Calculated properties

compound; functional; strain and crowding energy [eV per dimer]; ionisation energy [eV]
H–Si(O)–CH2–Si–F surface dimer; DFT (PBE); 1.10; 4.73